Simulation summary

SnTiBa2O6 (No. 123), (100) biaxial strain, ε = -2.4%
functional: PBE
remark: doubtful
hole effective mass (harmonic mean over directions): 1.144 m0

Cs2CdPbBr6 (Fm-3m), +2% biaxial strain in the (001) plane
functional: PBE
hole effective mass (harmonic mean over directions): 0.500 m0